Computed values

TiNiSi4 (R-3m, rhombohedral), palladium atom occupying a nickel lattice site, 1 of 4 replaced
functional: PET-OMat-S (machine-learned potential)
ΔE_sub: 0.56 eV